Calculated properties

We ran B2GP-PLYP-D3(BJ)//ωB97X-D3(BJ) on the gas-phase dissociative electron attachment e⁻ + Ta(NEt)Cl3 → TaCl3⁻ + NEt (remark: not checked against measurements; a ground state's spin is unsure) and found that its thermochemical threshold energy at 0 K is 5.26 eV.
We ran LAK on r2SCAN geometries on an O atom (neighbours Ga at 1.85 Å (which has 4 O), Zn at 1.95 Å (4 O), Zn at 2.09 Å (4 O); H at 1.96 Å; 1.96 Å from the defect) at interstitial H (charge 0; as H on metal; nearest metals Zn at 1.7 Å, Ga at 2.4 Å, In at 2.7 Å, Zn at 2.8 Å and Ga at 2.9 Å) in InGaZnO4 with an amorphous structure (remark: a learned potential made the glass; the structure isn't a minimum in HSE06; this form is never the stable one in HSE06) and found that its isotropic ¹⁷O hyperfine coupling is -73.0 MHz, its principal ¹⁷O hyperfine value (smallest in size) is -49.0 MHz, its principal ¹⁷O hyperfine value (middle in size) is -49.0 MHz and its principal ¹⁷O hyperfine value (largest in size) is -122 MHz.
When NiSi(111), Ni/Si-terminated: cyclo[CH(SiI)CHCHCHCH]* → cyclo[CH(Si)CHCHCHCH]* + I* is calculated with RPBE//rev-vdW-DF2 (remark: not checked against measurements), the reaction energy (each species adsorbed separately) is -0.74 eV.
When a surface O atom (bonded to 2 H and Hf; donating an H bond to F; 0.2 Å above the adsorbate-free surface's top heavy atom) beside intact adsorbed hexafluorobutadiene on (-111)-oriented monoclinic HfO2 after surface hydroxylation (2.3 × 10¹⁴ terminal and 2.3 × 10¹⁴ bridging OH groups/cm²) (coverage 0.76 × 10¹⁴ cm⁻²) is calculated with r2SCAN on r2SCAN+rVV10 geometries (remark: a bond of the surface opens), the Bader charge of O (ground state) is -1.31 e and the Bader charge of O (with the core hole, counting its charge) is -1.05 e.
When tetrakis(ethylmethylamido)hafnium adsorbed on a full inhibitor layer of pyridine (bound by pyridine → C5H4N* + ½ H2; 4.7 per nm²), less one molecule per cell, on clean (111) facet of Cu (1.48 nm² periodic slab, gas held at 10 Pa) is calculated with transition-state theory on optB88-vdW//r2SCAN+rVV10 (remark: not checked against measurements; with estimated vibrations), the log10 of the equilibrium fractional coverage by the intact molecule, ignoring reactions (250 °C) is -4.9.
When the reaction Si-CH3 + H2S → Si-SH + CH4 of one molecule with one Si-CH3 bond in OSG (SiCOH) with two methyl groups per three Si atoms (modeled as Si27C18O45H54) (at one 1.84 Å bond picked for a low product, with the attacked Si bonded to 3 O and 1 C, and the leaving C to 3 H and 1 Si at angles of 110°, 111° and 111° to the bond, in the product) is calculated with r2SCAN+rVV10 (remark: the glass is a bond-switching model), the Bader charge of the attacked Si is 3.14 e and the Bader charge of the molecule's S is -0.70 e.
We ran r2SCAN on PBEsol geometries on randomly placed P atoms on Si sites in cubic NiSi2 in Fm-3m (Si-site fraction 4%, overall site fraction 2.9/100) and found that its density of states at the Fermi level is 0.27 states/(eV atom).
We ran RPBE ΔSCF on r2SCAN+rVV10 geometries on a surface O atom (bonded to Ir, and to C of the adsorbate; 0.8 Å above the adsorbate-free surface's top heavy atom) beside intact adsorbed aniline on O-covered Ir(111) (0.25 ML, fcc sites, 2×2) (coverage 0.98 × 10¹⁴ cm⁻²) (remark: its lab check passed, but had no case like this; a bond of the surface opens) and found that its core-level O 1s binding energy (from the Fermi level, calibrated to one measured line) is 529.77 eV.
We ran LDA on r2SCAN+rVV10 geometries on N-doped 180° (100) domain wall (N on the O site) in the polar orthorhombic Pca2_1 phase of ZrO2 (tetragonal motif maintained across the boundary, polar layers not offset, defect with charge -1 at (0.25, 0.75, 0.25) in the paraelectric parent cell, O site in 3-fold coordination, 51 Å² of boundary per defect) (remark: not checked against measurements; the fixed cell favours places midway through a step; uncorrected for its images' field, which can attract the wall) and found that its binding energy to the wall (positive if they attract) is 0.120 eV.
We ran optB88-vdW//rev-vdW-DF2 on the reaction Al(C2H5)2(EtCp)* → Al(C2H5)(EtCp)* + C2H5* on Al/Co-terminated CoAl(110) (remark: this method puts whole depositions too far uphill; the program warned about an electronic state) and found that its reaction energy (each species adsorbed separately) is -0.30 eV.
We ran harmonic transition-state theory on optB88-vdW//rev-vdW-DF2 on *BH2OH → *BHOH + *H over Ru(0001) (remark: the same calculation in rev-vdW-DF2 missed its lab check on barriers) and found that its log10 of the reaction probability per collision from the gas (300 °C) is 0.0.
We ran ωB97X-D3(BJ) on the gas-phase reaction MoO2Br2 + cyclo[CH2SiH2CH2SiH2] → MoO2(CH2SiH2CH2SiH2Br)Br (second reactant: a molecular model of a carbosilane ring of two Si; surface modeled: a low-k organosilicate) and found that its Mo-Br distance (reacting bond in the first reactant) is 2.38 Å, its Mo-Br Mayer bond order (reacting bond in the first reactant) is 1.03, its Hirshfeld charge on the Mo in the first reactant is 0.83 e, its Si-C distance (reacting bond in the second reactant) is 1.89 Å, its Si-C Mayer bond order (reacting bond in the second reactant) is 1.03 and its Hirshfeld charge on the Si at the reaction site in the second reactant is 0.34 e.